Calculated properties

## P-for-Si substitution at a Si dangling bond with three N back-bonds near the interface of Si3N4 on polar GaN surfaces, 5.1 Å into the amorphous Si3N4 from interface 2, the N face, (000-1), of GaN against Si3N4
DFT (r2SCAN) results
remark: one site in one model; one charge is only metastable; the same calculation in HSE06 missed its lab check
trap energy ET − EV for the 0/-1 transition, with respect to the GaN valence band: 2.48 eV

## vacant N site near the boundary between SiO2 and GaN(1-100), 0.5 Å into the GaN from interface 1
hybrid DFT (HSE06) results
remark: one site in one model; includes a wider rearrangement of the stack; the carrier is trapped on other atoms nearby; this method missed its lab check
trap energy ET − EV for the +1/0 transition, with respect to the GaN valence band: 2.92 eV
trap energy ET − EV for the 0/-1 transition, with respect to the GaN valence band: 2.98 eV

## V_N + H near the Al2O3/GaN(0001) interface, 0.9 Å into the GaN from interface 2, the N face, (000-1), of GaN against Al2O3
HISS results
remark: one site in one model; a metastable level in HSE06; the passivant doesn't stay bonded at the defect; an unsure charge correction; the same calculation in HSE06 missed its lab check
trap energy ET − EV for the +4/+3 transition, with respect to the GaN valence band: 1.20 eV
trap energy ET − EV for the +3/+2 transition, with respect to the GaN valence band: 1.07 eV
trap energy ET − EV for the +2/+1 transition, with respect to the GaN valence band: 3.16 eV

## near-interface V_Ga at Al2SiO5/GaN(0001), 6.1 Å into the GaN from interface 1, the Ga face, (0001), of GaN against Al2SiO5, at a site bonded to 4 N
hybrid DFT (HSE06) results
remark: one site in one model; the defect moves or rebonds away from this site; not converged with the cell's size; this method missed its lab check
trap energy ET − EV for the +3/+2 transition, with respect to the GaN valence band: 0.98 eV
(+3/+2) charge transition level below the CBM of GaN: 2.23 eV
(+3/+2) charge transition level above the a-Al2SiO5 VBM: 1.76 eV
depth of the (+3/+2) defect level below the conduction band edge of amorphous Al2SiO5: 3.95 eV